First-principles data

[ωB97X-D3(BJ)] pre-reactive complex of Ru(C6H6) and C6H5OH leading to RuH(OC6H5)(C6H6) in the gas phase, triplet; second reactant: a molecular model of a phenolic hydroxyl; surface modeled: an oxidised carbon mask, or a resist: H-O distance (bond that the reaction breaks) = 0.96 Å, H-O Mayer bond order (bond that the reaction breaks) = 0.96, Ru-H distance (bond that the reaction forms) = 3.73 Å, Ru-H Mayer bond order (bond that the reaction forms) = 0.00, Ru-O distance (bond that the reaction forms) = 3.69 Å, Ru-O Mayer bond order (bond that the reaction forms) = 0.00
[r2SCAN+rVV10] a free-standing (110) film of 8 cation layers cut from polar orthorhombic (Pca21) Hf0.5Zr0.5O2, polar axis c, Hf and Zr in alternate planes, in-plane lattice relaxed, with areas as cut, bare (remark: not checked against measurements): mean cation Bader charge in cation layer 1 (counted from the surface, mean of both faces) = 2.59 e, mean cation Bader charge in cation layer 2 (counted from the surface, mean of both faces) = 2.66 e, mean cation Bader charge in cation layer 3 (counted from the surface, mean of both faces) = 2.67 e, mean cation Bader charge in cation layer 4 (counted from the surface, mean of both faces) = 2.67 e
[harmonic transition-state theory on r2SCAN+rVV10//rev-vdW-DF2] formation of 2 N* from surface-bound N2 on the (110) facet of Mo with CN already adsorbed at an areal density of 5.3 nm⁻², cell cross-section 1.12 nm^2 (remark: the same calculation in rev-vdW-DF2 missed its lab check on clean surfaces' barriers; the layer rearranges into a higher form than its reference, and a lower one may exist): log10 of the forward rate constant in s⁻¹ (200 °C) = 3.8, log10 of the forward rate constant in s⁻¹ (300 °C) = 5.4, log10 of the forward rate constant in s⁻¹ (400 °C) = 6.5, log10 of the backward rate constant in s⁻¹ (300 °C, per site at unit coverages) = -12.5
[r2SCAN-D4//ωB97X-D3(BJ)] reaction P(SiH3)2(g) + e⁻ → P(SiH3)(g) + SiH3⁺(g) + 2e⁻ (remark: not checked against measurements): thermochemical threshold energy at 0 K = 11.16 eV
[r²SCAN] InP in F-43m, Be_In at the P core of the 90° Shockley partial dislocation, Burgers vector 1/6⟨112⟩, line along ⟨110⟩, glide plane (111), core structure: glide set, with the double-period reconstruction, one defect per 16.7 Å of line (remark: this method missed its lab check in Si; includes the potential of a charged line, which depends on the cell): binding energy to the dislocation (positive if they attract, Fermi level 0.49 eV above the valence band) = 0.49 eV, binding energy to the dislocation (positive if they attract, Fermi level 1.03 eV above the valence band) = 0.49 eV
[scalar-relativistic PBE0] isolated neutral Sb–Bi atom pair, lowest-energy electronic solution found, vs. two non-interacting atoms (remark: not checked against measurements; lacks spin-orbit coupling, which matters here): interaction energy (1.2 Å apart) = 155.3 eV, interaction energy (1.3 Å apart) = 101.6 eV, interaction energy (1.4 Å apart) = 66.98 eV, interaction energy (1.5 Å apart) = 44.19 eV, interaction energy (1.6 Å apart) = 28.87 eV, interaction energy (1.8 Å apart) = 11.21 eV
[r²SCAN] amorphous indium gallium zinc oxide with an atomic ratio of In:Ga:Zn = 4:2:3, In atom (bonded to 6 O; 3.78 Å from the defect) at interstitial H (charge -1; as H on metal; nearest metals Zn at 1.7 Å, In at 2.0 Å, Ga at 2.5 Å, Zn at 3.0 Å and In at 3.1 Å) (remark: such values missed their lab check, which had only other elements; a learned potential made the glass; usually not the lowest form at this charge; includes a lasting rearrangement of the glass): quadrupole coupling C_Q of ¹¹⁵In = 167 MHz, field-gradient asymmetry η = 0.56
[r2SCAN + a Boltzmann size-effect model] SrNi2Ge in P6_3/mmc, (0001) single crystal, in-plane transport perpendicular to [11-20], fully diffuse surface scattering (p = 0) (remark: not checked against measurements; its bulk resistivity comes from a calculation that missed its lab check): square-wire resistivity at 295 K (5 nm wide) = 16.9 μΩ cm, square-wire resistivity at 295 K (10 nm wide) = 12.5 μΩ cm, square-wire resistivity at 295 K (20 nm wide) = 10.1 μΩ cm
[r2SCAN-D4//ωB97X-D3(BJ)] gas-phase dissociative electron attachment e⁻ + HfF4(OMe2) → HfF4⁻ + Me2O (remark: not checked against measurements): thermochemical threshold energy at 0 K = 0.46 eV
[PBEsol ΔSCF on r2SCAN+rVV10 geometries] amorphous SiO2 with 4.1 Si-CH3 groups/nm², F atom (in a molecule with no bond to the surface; bonded to C; one of 3 alike) of intact adsorbed CF3COOH, surface concentration Γ = 0.69 nm⁻² (remark: its lab check passed, but had no case like this; one small patch, and a learned potential made the glass): core-level F 1s binding energy (from the vacuum level of the adsorbate-free surface, calibrated to one measured line) = 693.31 eV
[PBEsol on HSE06 geometries] diamond cubic Si, Ga_Si–In_Si center, charge -1, spin 1/2, about C3v symmetry, nucleus: Si with 3 Si at 2.34 to 2.35 Å and 1 Ga at 2.37 Å, 2.37 Å from the atom with the most spin, mean of 3 alike (remark: rough, as it's sensitive to the k-mesh; the isotropic part lacks core polarization): isotropic ²⁹Si hyperfine coupling a = -0.38 MHz, axial ²⁹Si hyperfine coupling b (A∥ = a + 2b) = -2.50 MHz
[ωB97M-V//ωB97X-D3(BJ)] gas-phase dissociation Bi(vinyl)3⁺ → Bi(vinyl)2⁺ + C2H3 (remark: not checked against measurements): dissociation energy at 0 K = 1.43 eV
[rev-vdW-DF2] elementary step CHCHCHCHCH* → CHCHCHCH* + CH* on TiN(100) with mixed N/Ti termination (remark: not checked against measurements): reaction energy (each species adsorbed separately) = 1.11 eV
[r2SCAN+rVV10] a free-standing (101) film of 5 cation layers cut from tetragonal (P42/nmc) ZrO2, indexed on a 3.6 × 3.6 × 5.2 Å cell, with 1 × (O added as a peroxide) on each face per 45 Å² cell (remark: not checked against measurements; rough): energy of a triplet state above the singlet = 3.3 eV
[ωB97M-V//ωB97X-D3(BJ)] gas-phase dissociation Ta(SH)3⁺ → Ta(SH)2⁺ (rearranged) + SH (remark: not checked against measurements): dissociation energy at 0 K = 3.09 eV
[optB88-vdW//r2SCAN+rVV10] non-crystalline InGaZnO4 with 6.9 surface OH groups per square nanometer, tricarbonyl(trimethylenemethane)ruthenium adsorbed on a full inhibitor layer of butanethiol (bound by BuSH + OH* → C4H9S* + H2O; 5.2 per nm²), simulation cell cross-section 1.16 nm² (remark: not checked against measurements; one patch of a glass that a learned potential made; the slab has a lower form): molecular adsorption energy (negative if bound) = -0.74 eV